a-InGaZnO4, In atom (bonded to 6 O; 2.48 Å from the defect) at interstitial H (charge +1; as a hydroxyl; nearest metals Ga at 2.4 Å, In at 2.5 Å, In at 2.7 Å, In at 2.9 Å and In at 3.0 Å) by DFT (r2SCAN) (remark: not checked against measurements; a learned potential made the glass; without the cell's charged background, about 0.2 eV higher per unit of positive charge; with the core hole its sign may differ) => initial-state In 1s binding energy relative to the average for indium in the defect-free film 0.39 eV, In 1s binding energy shift in the initial-state approximation, relative to the same atom without the defect 0.36 eV